Simulation summary

We ran r²SCAN+D4 on bismuth incorporated on the silicon sublattice in SiC (R3m) (under +2% of biaxial strain in the (111) plane, 1 in 16) and found that its calculated width of the largest electronic gap close to EF is 1.703 eV and its calculated electronic gap between occupied and empty levels is 0.000 eV. In the lab, undoped SiC (6H, P63mc) shows a band gap of 3.03 eV.